First-principles data

Task: estimate the r²SCAN-L result for V2AuS4 (Imm2).
Answer: density of states within about 0.2 eV of the Fermi energy 0.741 states/eV per atom